wurtzite GaN (P63mc), Al on Ga's site next to interstitial N, charge +2, spin 1/2, about C1 symmetry, nucleus: Ga with 4 N at 1.88 to 2.12 Å, 2.62 Å from the atom with the most spin by PBEsol on HSE06 geometries → ⁶⁹Ga quadrupole coupling constant 76.3 MHz, site spin magnetisation (Voronoi-cell integration) 0.026 electrons